Simulation summary

MgAl$_{2}$Si$_{2}$ (magnesium aluminum silicide) in P-3m1, (11-20) surface, film thickness 8.1 Å
functional: PET-OMat-S (machine-learned potential)
surface energy: 0.88 J/m²